Calculated properties

With r2SCAN+SOC, we obtain for Ti₃Pd₄ (space group I4/mmm, #139) an electronic DOS in a window of about ±0.2 eV centered on the Fermi energy of 0.910 states/eV per atom.

With GGA-PBEsol, we obtain for ScPd₆Sn₂(101̄0) (space group P6̄2m, #189) (slab thickness = 19.4 Å) an electronic DOS in a window of about ±0.2 eV centered on the Fermi energy of 0.346 states/eV per atom.

Calculations on ordered Hf₀.₈Zr₀.₂C (space group I4/m, #87) with TASK yield an electronic DOS in a window of about ±0.2 eV centered on the Fermi energy of 0.101 states/eV per atom.

Calculations on ordered Ba₀.₇₅Ca₀.₂₅(110) (space group P4/mmm, #123) (slab thickness = 16.9 Å) with r²SCAN yield an electronic DOS in a window of about ±0.2 eV centered on the Fermi energy of 1.546 states/eV per atom.

Calculations on the (001) surface of TiV3 (space group Cmcm) (10.5 Å film) with HSE yield an electronic DOS in a window of about ±0.2 eV centered on the Fermi energy of 0.939 states/eV per atom.

Calculations on the (110) surface of SrCaAg (space group I4mm) (10.7 Å film) with LDA+SOC yield an electronic DOS in a window of about ±0.2 eV centered on the Fermi energy of 0.903 states/eV per atom.

Calculations on Ti₂W₂CN(100) (space group I4̄m2, #119) (slab thickness = 4.2 Å) with optPBE-vdW yield an electronic DOS in a window of about ±0.2 eV centered on the Fermi energy of 0.718 states/eV per atom.

Calculations on the (100) surface of In3NSb2 (space group I-4m2) (4.2 Å film) with r²SCAN yield an electronic DOS in a window of about ±0.2 eV centered on the Fermi energy of 0.189 states/eV per atom.

Calculations on NbMo₅(010) (space group C2/m, #12) (slab thickness = 4.5 Å) with r2SCAN+SOC yield an electronic DOS in a window of about ±0.2 eV centered on the Fermi energy of 1.145 states/eV per atom.

With GGA-PBEsol, we obtain for the (10-10) surface of Ba2IrNiZn6 (space group R-3m) (7.6 Å film) an electronic DOS in a window of about ±0.2 eV centered on the Fermi energy of 0.466 states/eV per atom.

Calculations on the (100) surface of CuZrP2 (space group P4/nmm) (5.3 Å film) with MS-B86bl yield an electronic DOS in a window of about ±0.2 eV centered on the Fermi energy of 0.497 states/eV per atom.

With r²SCAN, we obtain for BaSbAs(112̄0) (space group P3m1, #156) (slab thickness = 9.6 Å) an electronic DOS in a window of about ±0.2 eV centered on the Fermi energy of 0.453 states/eV per atom.

Calculations on a (11-20) film of Ta3TiC4 (about 8 Å thick ({110} on the underlying cubic axes)) with r²SCAN yield an electronic DOS in a window of about ±0.2 eV centered on the Fermi energy of 0.318 states/eV per atom.

With SG4, we obtain for Zr3TaC2N2 (space group R-3m) an electronic DOS in a window of about ±0.2 eV centered on the Fermi energy of 0.299 states/eV per atom.

With HSE, we obtain for the (001) surface of Zr6NO2 (space group Pnnm) (19.4 Å film) an electronic DOS in a window of about ±0.2 eV centered on the Fermi energy of 0.399 states/eV per atom.

Calculations on the (100) surface of TiNbO4 (space group Pmma) (7.8 Å film) with N12 yield an electronic DOS in a window of about ±0.2 eV centered on the Fermi energy of 0.398 states/eV per atom, a DOS spin polarization near EF of 55.85 % and a maximum site-projected spin moment of 0.674 Bohr magnetons.

With r2SCAN+rVV10, we obtain for Co₄PtNi₄(110) (space group I4/mmm, #139) (slab thickness = 21.2 Å) (remark: doubtful: the run may have ended in a false, metastable or unconverged electronic or spin state) an electronic DOS in a window of about ±0.2 eV centered on the Fermi energy of 0.834 states/eV per atom and a DOS spin polarization near EF of -64.15 %.

Calculations on Hf₄ZnInC₂(112̄0) (space group P6̄m2, #187) (slab thickness = 4.9 Å) with r²SCAN yield an electronic DOS in a window of about ±0.2 eV centered on the Fermi energy of 0.766 states/eV per atom.

Calculations on HfAgGe₂(100) (space group P4/nmm, #129) (slab thickness = 7.7 Å) with GGA-PBEsol yield an electronic DOS in a window of about ±0.2 eV centered on the Fermi energy of 0.603 states/eV per atom.

With r²SCAN, we obtain for the (100) surface of Sr2Ag2NiO2Se2 (space group I4/mmm) (5.9 Å film) an electronic DOS in a window of about ±0.2 eV centered on the Fermi energy of 0.196 states/eV per atom, a DOS spin polarization near EF of -37.04 % and a maximum site-projected spin moment of 1.603 Bohr magnetons.

With GGA-PBEsol, we obtain for CaY₅Se₆(010) (space group C2/m, #12) (slab thickness = 12.1 Å) an electronic DOS in a window of about ±0.2 eV centered on the Fermi energy of 0.469 states/eV per atom.

Calculations on WB₄ (space group P6₃/mmc, #194) with MS-PBEl yield an electronic DOS in a window of about ±0.2 eV centered on the Fermi energy of 0.099 states/eV per atom.

With r²SCAN, we obtain for CrMoCN(112̄0) (space group P3m1, #156) (slab thickness = 5.6 Å) an electronic DOS in a window of about ±0.2 eV centered on the Fermi energy of 0.751 states/eV per atom.

With rev-vdW-DF2, we obtain for a two-dimensional structure of Cu₂MoCl₆ (space group R3̄, #148) (1-layer slab) an electronic DOS in a window of about ±0.2 eV centered on the Fermi energy of 0.520 states/eV per atom, a DOS spin polarization near EF of 99.98 % and a maximum site-projected spin moment of 1.768 Bohr magnetons.

Calculations on the (10-10) surface of Cu3Sn2Bi (space group P63/mmc) (7.3 Å film) with GGA-PBEsol yield an electronic DOS in a window of about ±0.2 eV centered on the Fermi energy of 0.425 states/eV per atom.

With LDA, we obtain for D019 WIr₃(101̄1) (space group P6₃/mmc, #194) (slab thickness = 6.4 Å) (remark: doubtful) an electronic DOS in a window of about ±0.2 eV centered on the Fermi energy of 0.927 states/eV per atom.

Calculations on Ba₂NiO₄ (space group I4/mmm, #139) with HSE (remark: doubtful: the average over energy may be far from the value at the Fermi level itself, and can even change the other way) yield an electronic DOS in a window of about ±0.2 eV centered on the Fermi energy of 0.257 states/eV per atom.

Calculations on Ti₂As(001) (space group I4/mmm, #139) (slab thickness = 7.0 Å) with optB88-vdW yield an electronic DOS in a window of about ±0.2 eV centered on the Fermi energy of 1.280 states/eV per atom.

With MGGAC, we obtain for Nb₅Cr₄Fe(101) (space group P4/mmm, #123) (slab thickness = 12.0 Å) an electronic DOS in a window of about ±0.2 eV centered on the Fermi energy of 0.824 states/eV per atom, a DOS spin polarization near EF of -25.31 % and a maximum site-projected spin moment of 3.614 Bohr magnetons.

With r2SCAN+SOC, we obtain for Ba₃Ga₂Ge₂(010) (space group Immm, #71) (slab thickness = 12.4 Å) an electronic DOS in a window of about ±0.2 eV centered on the Fermi energy of 0.526 states/eV per atom.

With GGA-PBEsol, we obtain for NbIr₈(110) (space group I4/mmm, #139) (slab thickness = 11.6 Å) an electronic DOS in a window of about ±0.2 eV centered on the Fermi energy of 1.120 states/eV per atom.

With HSE, we obtain for La₅Ga₂(110) (space group Ibam, #72) (slab thickness = 14.0 Å) an electronic DOS in a window of about ±0.2 eV centered on the Fermi energy of 0.871 states/eV per atom.